## CdPbTe2 [R3m]
MACE-MPA-0+D3(BJ) (machine-learned potential) results
remark: doubtful: it relaxed to a cell whose proportions differ from the given one's by over 8%
formation energy per atom: -0.14 eV/atom

## Bi3SbS2Te2Se2 [Cm]
r2SCAN+rVV10 results
formation energy per atom: -0.36 eV/atom

## MoW3Te8 [Pm]
DFT-r2SCAN results
remark: doubtful: it includes the strain energy of another functional's geometry
formation energy per atom: -0.13 eV/atom

## Cd3F2BrCl3 [Fmm2]
PBEsol+D3(BJ) results
formation energy per atom: -1.34 eV/atom

## GaAlO3 [R32]
MACE-MPA-0 (machine-learned potential) results
formation energy per atom: -2.57 eV/atom

## TiZrSi4 [Amm2]
AM05 results
remark: doubtful: it includes the strain energy of another functional's geometry
formation energy per atom: -0.74 eV/atom

## ZnCd3S3Se [Cm]
optB88-vdW results
formation energy per atom: -0.77 eV/atom

## Co2NiSi6 [Immm]
MACE-MPA-0 (machine-learned potential) results
formation energy per atom: -0.47 eV/atom

## Fe6ZrSi6 [P6/mmm]
DFT-PBEsol results
remark: not the ground state
formation energy per atom: -0.59 eV/atom

## CuAl [P-6m2]
DFT (LDA) results
remark: doubtful: it includes the strain energy of another functional's geometry
formation energy per atom: -0.13 eV/atom
expt.: CuAl (η2, C2/m): formation enthalpy -39.9 kJ/mol

## LiYNCl [R3m]
MACE-MPA-0 (machine-learned potential) results
formation energy per atom: -1.58 eV/atom

## FeCrB2 [Pmc21]
PET-OMat-S (machine-learned potential) results
formation energy per atom: -0.41 eV/atom